Computed values

1. BaAl4O7 [Pnma, #62], electrons: HSE06 with spin–orbit coupling thermoelectric power (TEP) at room temperature with doping of 1e+18 per cubic centimetre -380 uV/K, thermoelectric power (TEP) at room temperature with doping of 1e+19 per cubic centimetre -191 uV/K, thermoelectric power (TEP) at room temperature with doping of 1e+20 per cubic centimetre -58 uV/K
2. Ba4Zn3F14 [P-62m, #189]: r2SCAN electronic dielectric constant 2.41, phonon contribution to the static permittivity 8.47, RI 1.55, birefringence 0.002, normal-incidence reflectivity from ε∞ 0.047, electronic polarizability 24.7 Å³ per formula unit
3. FeGaF5 [C2/m, #12]: r²SCAN+U (remark: has imaginary modes) largest imaginary phonon frequency -49 cm-1, phonon cut-off frequency ν_max 710 cm-1
4. Ag2HgSiTeS3 [Cm]: r2SCAN (remark: signs depend on the cell's orientation) nonlinear optical coefficient d11 71.5 pm/V, nonlinear optical coefficient d31 43.3 pm/V, nonlinear optical coefficient d13 36.1 pm/V, nonlinear optical coefficient d33 24.6 pm/V, nonlinear optical coefficient d32 12.4 pm/V, nonlinear optical coefficient d12 11.1 pm/V